Simulation summary

Q: What does PBEsol give for hexagonal TaNbN2 (P-6m2, no. 187) (remark: without LO-TO splitting)?
A: The highest-frequency Γ mode without LO–TO splitting is 664 cm-1.